Computed values

| crystal | system | functional | remark | gain of s electrons in the atom's sphere (relative to the same atom without the defect) |
|---|---|---|---|---|
| a-GaZnO (Ga:Zn = 1:2) | Ga atom (with a share of the trapped electrons; neighbours O at 1.84, 1.91 and 1.94 Å; nearest metal Ga at 2.47 Å; 2.56 Å from the defect) at interstitial H (charge -1; as a hydroxyl; nearest metals Zn at 2.4 Å, Zn at 2.5 Å, Ga at 2.6 Å, Zn at 2.7 Å and Ga at 3.2 Å) | DFT (r2SCAN) | a learned potential made the glass; the structure isn't a minimum in HSE06; metals trap two of the electrons, and in HSE06 such forms are almost never as stable as charge +1; includes a lasting rearrangement of the glass | 0.07 |
| amorphous Ga-Zn oxide (Ga:Zn = 5:1) | Ga atom (with a share of the trapped electrons; neighbours O at 1.90, 1.96 and 1.99 Å; nearest metal Zn at 2.60 Å; 1.54 Å from the defect) at an O vacancy (charge 0; the missing O was bonded to 1 Ga and 2 Zn; nearest metals Ga at 1.5 Å, Zn at 1.6 Å, Zn at 2.5 Å, Ga at 3.2 Å and Ga at 3.5 Å) | DFT (r2SCAN) | a learned potential made the glass | 0.12 |
| a-InZnO (In:Zn = 2:1) | In atom (with a share of the trapped electrons; neighbours O at 2.08, 2.22, 2.36 and 2.56 Å; nearest metal Zn at 3.11 Å; 2.16 Å from the defect) at interstitial H (charge -1; as a hydroxyl; nearest metals In at 2.2 Å, In at 2.5 Å, Zn at 2.5 Å, In at 2.9 Å and Zn at 3.2 Å) | DFT (r2SCAN) | a learned potential made the glass; it may ionize in a larger cell; metals trap two of the electrons, and in HSE06 such forms are almost never as stable as charge +1 | 0.23 |